Computed values

Q: What does DFT-r2SCAN give for the (105) surface of Ta2Mo (I4/mmm)?
A: The surface energy is 2.9 J/m2.